First-principles data

Zn(acac) adsorbed on Ru(0001), acac: acetylacetonate by rev-vdW-DF2 → nearest-neighbour Zn_ads–Ru_surf distance 2.44 Å, nearest-neighbour H_ads–Ru_surf distance 1.95 Å, nearest-neighbour O_ads–Ru_surf distance 2.20 Å, nearest-neighbour C_ads–Ru_surf distance 2.21 Å, d(C–H) in the adsorbate 1.16 Å, max. C-C bond length (adsorbate) 1.50 Å
ZnEt2 adsorbed on bare RuAl(110), molecularly adsorbed at 1.00 per nm² by rev-vdW-DF2 (remark: at best metastable, as a reacted form is lower in r2SCAN+rVV10) → shortest interfacial Zn-Ru bond, adsorbate Zn to substrate Ru 2.68 Å